Simulation summary

optB88-vdW//rev-vdW-DF2 run on dissociation of adsorbed CHCHCHC into adsorbed CCHCHC and H on Ir(100) (remark: not checked against measurements) finished: reaction energy with each species adsorbed separately = -0.15 eV
r²SCAN on HSE06 geometries run on HfSiO4 (hafnium(IV) silicate) (I4_1/amd, #141), B(Si)–F(O), q = +1, S = 1/2, approximate Cs symmetry finished: integrated spin density summed over all B sites = -0.02 electrons, integrated spin density summed over all F sites = 0.00 electrons, integrated spin density summed over all Hf sites = -0.02 electrons, integrated spin density summed over all O sites = 1.04 electrons, integrated spin density summed over all Si sites = 0.00 electrons
r2SCAN run on Ni substituting for Al at the Σ5 (310)[001] symmetric tilt grain boundary in L12 Al3Sc, 1.89 solute atoms per nm² finished: shortest nickel-aluminum distance = 2.41 Å, additional expansion perpendicular to the boundary plane vs. the clean boundary = -0.14 Å
ωB97M-V/SMD//B3LYP-D4 run on the aqueous cleavage of the Si-H bond of Si(SiH3)2(OH)-H (a cluster model of silicon) by water (helped by H3PO4), 3 further explicit waters, etchant at 1 mol/L, associative path (remark: this method missed its lab check) finished: gas-phase electronic component of the free-energy barrier at 25 °C = 32.2 kJ/mol, continuum solvation correction ΔΔG_solv to the free-energy barrier at 25 °C = 22.6 kJ/mol, ZPE part of the Gibbs barrier (25 °C) = -5.6 kJ/mol, thermal enthalpy part of the Gibbs energy barrier at 25 °C = -3.4 kJ/mol, −TΔS‡ at 25 °C = 61.7 kJ/mol
transition-state theory on r²SCAN+rVV10 run on hydrogenated amorphous silicon carbide (SiC:H) with 42% H (modelled as Si40C44H60), reaction Si-C + H2S → Si-SH + H-C of one molecule with one Si-C bond, at one 1.9 Å bond picked for a low transition state, with the attacked Si bonded to 4 C, and the leaving C to 4 Si at angles of 84°, 104° and 136° to the bond (remark: not checked against measurements; the glass is a bond-switching model; may be several orders of magnitude too high; rough, as the saddle's unstable mode wasn't resolved; no tunnelling or back reaction) finished: log10 rate coefficient (s⁻¹, molecule already at the bond, 25 °C) = -10.4, log10(r/s⁻¹) for the per-bond rate r at 25 °C and an equilibrium gas pressure of 1 bar = -20.1
harmonic transition-state theory on rev-vdW-DF2 run on Al(N(CH3)2)2(ads) → Al(N(CH3)2)(ads) + N(CH3)2(ads) on NiAl(100), Al termination (remark: this method missed its lab check on barriers) finished: log10 of the forward rate constant in s⁻¹ at 200 °C = 5.0, log10 of the forward rate constant in s⁻¹ at 300 °C = 6.5, log10 of the forward rate constant in s⁻¹ at 400 °C = 7.5, log10(k_rev/s⁻¹) at 300 °C, per site at unit coverages = 4.7
TASK on r²SCAN geometries run on Si (Fd-3m) with Mn on 3.12% of the Si sites (1.5×10²¹ cm⁻³), periodic array of neutral dopants, at the undoped r2SCAN lattice, no spin-orbit coupling (remark: not checked against measurements; its carriers are neither clearly free nor bound) finished: dopant-induced CB edge shift (host-core reference) = 0.130 eV, retained spectral weight at the conduction band minimum (CBM) = 83 %, Mn contribution to the conduction band minimum = 14 %, energy of the minority-spin conduction band edge relative to the majority-spin edge = -0.194 eV
rev-vdW-DF2 run on bare Al(111), ordered monolayer of the thiol C12H26S (R-SH → RS* + ½ H2, R = dodecyl), 4.84 molecules per nm², 1 per cell (remark: this kind of calculation missed its lab check) finished: monolayer thickness (top atom of the uncoated surface to top atom of the molecules, excluding H) = 14.9 Å
r²SCAN+rVV10 run on C2H4 on wurtzite ZnO(0001) hydroxylated with 5.6 bridging OH per square nanometre, coverage 0.92 × 10¹⁴ cm⁻², molecular state (remark: not checked against measurements; the slab has an unscreened polarization field; a bond of the surface opens) finished: adsorption energy, defined as E(adsorbate/surface) − E(surface) − E(free adsorbate) = -0.66 eV
DD-PBE0 + transition-state theory with r²SCAN prefactors run on V_O in a-Ga-Zn-O (Ga:Zn = 1:1), mean of the values at the individual sites (remark: a learned potential made the glass; not checked against measurements; in r2SCAN it would probably ionise first at most sites; a larger cell would probably lower r2SCAN's barrier at some sites) finished: log10(k/s⁻¹) for the lowest-barrier vacancy jump at 100 °C, q = 0 = -12.7, log10(k/s⁻¹) for the lowest-barrier vacancy jump at 250 °C, q = 0 = -5.1, log10(k/s⁻¹) for the lowest-barrier vacancy jump at 400 °C, q = 0 = -0.9
RPBE//r²SCAN+rVV10 run on Si0.5Ge0.5(100)-(2×1), with one Cl on each dimer atom, etch step Cl(g) → Cl (on its neighbour Si), with none of the surface's bonds parted (the first reaction of Cl• near the Ge-Si back bond of (*Si)2(*SiCl)GeCl), near the site: one Si atom starts bonded to Si at 2.35, Ge at 2.38, Ge at 2.40, Ge at 2.40 Å, 1.22 nm² cell (remark: not checked against measurements; its electronic state is in doubt; one random arrangement of the alloy; without the halogen atom's spin-orbit coupling) finished: reaction energy relative to the separated reactants = -1.22 eV
HSE06 on r²SCAN geometries run on amorphous In-Ga mixed oxide with a molar In-to-Ga ratio of 1:2, Ga atom (bonded to 4 O; to 5 O without the defect; 2.44 Å from the defect) at an O vacancy holding one H (charge -1; as H on metal; the missing O was bonded to 1 In and 2 Ga; nearest metals Ga at 1.8 Å, In at 2.1 Å, Ga at 2.4 Å, In at 3.0 Å and Ga at 3.6 Å) (remark: such values missed their lab check; a learned potential made the glass; it may ionize in a larger cell; metals trap two of the electrons, and in HSE06 such forms are almost never as stable as charge +1) finished: ⁷¹Ga quadrupole coupling constant (C_Q) = 21.8 MHz
r²SCAN with HSE06 band edges run on C-type dysprosia, Pt atom occupying a Dy lattice site, on the 24d site with 6 O neighbours at a mean 2.28 Å finished: lowest charge state that is stable = -3 e
PBEsol on HSE06 geometries run on bixbyite yttrium(III) oxide, Al(Y), charge -1, spin 1/2, on the Y site with 6 O at a mean 2.28 Å, about C1 symmetry, nucleus: Y with 6 O at 2.22 to 2.38 Å, 3.83 Å from the atom with the most spin finished: net unpaired spin inside the atomic Voronoi polyhedron = 0.090 electrons
PBEsol ΔSCF on r²SCAN geometries run on monoclinic ZrO2(010) slab contacted on both sides by TiN(001), with a surplus of 5.5 O atoms nm⁻², Ti atom (bonded to 5 N at 1.96 to 2.19 Å and 1 Cl at 2.49 Å; bonded to the added Cl; 2.4 Å into the electrode from the electrode's outer plane) at Cl on N's site (in the electrode's outer plane) in a stack (remark: atoms' shifts narrowly missed their lab check; one small model of the interface) finished: Ti 2p3/2 BE (vs. E_F, calibrated to one measured line) = 455.51 eV, Ti 2p binding energy shift with respect to the average peak position within the electrode without the defect = 0.02 eV, ΔE_init(Ti 2p) relative to the mean binding energy inside the electrode of the defect-free cell = -0.03 eV, ΔE_B(Ti 2p), final-state component, with zero at the mean line inside the electrode of the defect-free stack = 0.05 eV
binary-encounter-Bethe (BEB) theory on G0W0 levels//ωB97X-D3(BJ) run on gaseous GaMe3(NH3), name: amminetrimethylgallium (remark: this method missed its lab check) finished: peak value of the total electron ionisation cross-section Q_ion = 17.0 Å²